| Crystal | Case | Theory | Remark | k$_B$ T² d ln k$_{des}$/dT for molecular desorption at 250 °C [eV] | log10(A$_{des}$ / s⁻¹) for molecular desorption at 250 °C | lg(k$_{des}$/s⁻¹), molecular desorption, T = 150 °C | lg(k$_{des}$/s⁻¹), molecular desorption, T = 250 °C | lg(k$_{des}$/s⁻¹), molecular desorption, T = 350 °C | lg(k$_{des}$/s⁻¹), molecular desorption, T = 450 °C |
|---|---|---|---|---|---|---|---|---|---|
| SiOCH, modeled as methylated amorphous SiO$_2$ with 2.8 Si-CH$_3$ and 1.4 OH per nm² | tris(tert-butoxy)(hydroxy)silane adsorbed, 1.45 nm² periodic slab model | transition-state theory on r2SCAN+rVV10 | not checked against measurements; one patch of a glass that a learned potential made; the slab may have a lower form | 0.99 | 19.9 | 8.2 | 10.4 | 11.9 | 13.0 |